Compound	Symmetry	System	measured	Functional	Result
Al2 Ni1 Zn1	#225	-	-	r²SCAN	density 5.67 g/cm³; energy above competing phases 199 meV/atom; cohesive energy 3.53 eV/atom; states at Fermi level 0.32 per eV per atom
Cs2CdGeTe4	I-42m	(100) surface	-	r²SCAN+rVV10	surface energy 0.29 J/m²
Cu4Zn3Al	Im-3m	spin-orbit: if heavy	-	r²SCAN	phonon-limited resistivity at 300 K along the best direction in r2SCAN, with any correction for spin-orbit coupling 4.74 μΩ cm; ratio of the highest to the lowest resistivity by direction in r2SCAN, with any correction for spin-orbit coupling 1.00; phonon-limited resistivity at 77 K by Ziman's formula in r2SCAN, with any correction for spin-orbit coupling 0.85 μΩ cm; rise of the phonon-limited resistivity with temperature at 300 K in r2SCAN, with any correction for spin-orbit coupling 0.357 % per K; Drude lifetime of the electrons at 300 K in r2SCAN, with any correction for spin-orbit coupling 13.9 fs; plasma energy in r2SCAN, with any correction for spin-orbit coupling 8.61 eV
NbSi2P4	R3m	(0001) surface	-	r²SCAN+rVV10	work function 5.63 eV
CsVO3	Pbcm	-	bulk modulus 62.9 GPa (single crystal, linear P-V fit, diamond-anvil single-crystal XRD)	r²SCAN	bulk modulus 25 GPa
Li5TaO5	C2/m	temperature: 300, grain: 20	-	Boltzmann equation in the hybrid HSE06	mean lattice thermal conductivity at 300 K by the Boltzmann equation in HSE06 4.33 W/(m K); lattice thermal conductivity in its worst direction at 300 K by the Boltzmann equation in HSE06 3.27 W/(m K); ratio of the best direction's lattice thermal conductivity to the worst's at 300 K by the Boltzmann equation in HSE06 1.93; mean width of the phonons, as a share of their frequency, at 300 K by the Boltzmann equation in HSE06 6.16 %; share of the lattice thermal conductivity that is tunnelling between modes at 300 K by the Boltzmann equation in HSE06 15.87 %; mean lattice thermal conductivity in HSE06 at 300 K in grains of 20 nm 2.6 W/(m K)
Hg2 In3	#220	-	-	r²SCAN	formation energy 0.04 eV per atom
Ag1 Al1 Be2 Te4	#121	-	-	HSE06	calculated least direct gap 2.70 eV; calculated band gap with spin-orbit coupling 2.16 eV; density 5.22 g/cm³; energy above competing phases 49 meV/atom
As8 Cl8 F1 Ga8 Ge2 H9	#156	-	-	r²SCAN	calculated Kane energy of the transition across the least direct gap 0.68 eV
Be2Ge	Fm-3m	-	-	r²SCAN	bulk modulus 97 GPa
Sr2AuBi	Fm-3m	-	-	r²SCAN+rVV10	formation energy -0.97 eV per atom
Po3 Se4	#152	-	-	r²SCAN+rVV10	formation energy -0.06 eV per atom